Calculated properties

With LAK on r²SCAN geometries, we obtain for a Ga atom (bonded to 4 O; 3.67 Å from the defect) at an O vacancy (charge +2; the missing O was bonded to 1 In and 2 Ga; nearest metals Ga at 1.9 Å, Ga at 2.0 Å, In at 2.6 Å, In at 3.0 Å and Zn at 3.5 Å) in amorphous InGaZnO4 of low density (5.24 g/cm³) (remark: such values missed their lab check; a learned potential made the glass) a ⁷¹Ga QCC (C_Q) of -9.3 MHz.